* Ti-Pd-Bi compound TiPd6Bi in P4/mmm, #123, neutral titanium-on-bismuth antisite (TiBi), 32-atom host supercell: HSE N(E) within ~0.4 eV of E_F 0.310 states/eV per atom
* Mg-Zr-Al compound MgZr6Al in P4/mmm, #123, gallium substitutional on aluminum (GaAl), on 1 of 4 sublattice sites: r2SCAN+SOC N(E) within ~0.4 eV of E_F 0.885 states/eV per atom